Computed values

## ordered Mo₀.₂₅W₀.₇₅O₃ (Cm, No. 8)
DFT-HSE06 results
remark: doubtful: the cell and its end members may not have kept one structure
formation energy referenced to the P4̄21m phases of WO₃ and MoO₃: 1.944 meV per atom

## ordered Mo₀.₇₅W₀.₂₅O₃ (Cm, No. 8)
PET-MAD-S 1.6 (machine-learned potential) results
remark: doubtful: the cell and its end members may not have kept one structure
formation energy referenced to the P4̄21m phases of WO₃ and MoO₃: 3.387 meV per atom

## ordered Mo₀.₅W₀.₅O₃ (Cmm2, No. 35)
SG4 results
remark: doubtful: the cell and its end members may not have kept one structure
formation energy referenced to the P4̄21m phases of WO₃ and MoO₃: 4.275 meV per atom